{"formula": "α-cristobalite SiO₂(101) slab with 4.9 single Si–OH groups per square nanometer of surface", "case": "reaction O-WCl5* + H2O → O-WCl4(OH)* + HCl (co-reactant's ligand exchange; following O-H* + WCl6 → O-WCl5* + HCl; the grafted W is bonded to one O of the surface), simulation box cross-sectional area: 1.63 nm2", "xc": "transition-state theory on r2SCAN+rVV10", "remark": "this method missed its lab check on barriers", "base-10 logarithm of the forward reaction rate (s⁻¹ per vacant site) for the gaseous reactant at 1 Torr and 100 °C": -5.1, "base-10 logarithm of the forward reaction rate (s⁻¹ per vacant site) for the gaseous reactant at 1 Torr and 200 °C": -3.7, "base-10 logarithm of the forward reaction rate (s⁻¹ per vacant site) for the gaseous reactant at 1 Torr and 300 °C": -2.8, "base-10 logarithm of the forward reaction rate (s⁻¹ per vacant site) for the gaseous reactant at 1 Torr and 400 °C": -2.1, "log_10 k(100 °C) for barrier crossing by the adsorbed reactant (k in s⁻¹)": -3.9, "log_10 k(200 °C) for barrier crossing by the adsorbed reactant (k in s⁻¹)": -0.5}
{"formula": "hydrogen-terminated germanium (110) with one Ge-H bond per top-layer atom", "case": "etch step (*Ge)(*GeH)2Ge(NH2) + H2O(g) → (*Ge)(*GeH)Ge(NH2)(OH) + *GeH2 (H2O breaking the Ge-Ge chain bond), simulation box with 1.36 nm² in-plane area", "xc": "transition-state theory on rev-vdW-DF2//r2SCAN+rVV10", "remark": "r2SCAN+rVV10 missed its lab check on barriers", "base-10 logarithm of the reaction rate in s⁻¹ per unoccupied site, starting from the gaseous reactant at 1 Torr and 25 °C": -28.8, "base-10 logarithm of the reaction rate in s⁻¹ per unoccupied site, starting from the gaseous reactant at 1 Torr and 250 °C": -15.8, "base-10 logarithm of the reaction rate in s⁻¹ per unoccupied site, starting from the gaseous reactant at 1 Torr and 600 °C": -8.8, "log10 of the forward rate constant (s⁻¹) at 25 °C, starting from the adsorbed reactant": -24.5, "log10 of the forward rate constant (s⁻¹) at 250 °C, starting from the adsorbed reactant": -9.5, "log10 of the forward rate constant (s⁻¹) at 600 °C, starting from the adsorbed reactant": -1.5}